Simulation summary

## gaseous W(OSi(OH)(OSiH3)2)Cl4
ωB97X-D3(BJ) results
net dipole moment: 2.04 D